- TaIr2 (Cmmm), -1.5% uniaxial strain along [100]: vdW-DF2 calculated energy gap 0.0 eV
- ZrSn2S2Te2Se2 (C2/m, No. 12): rev-vdW-DF2 mean distance d_avg of the 6 nearest atoms from the Zr site 2.780 Å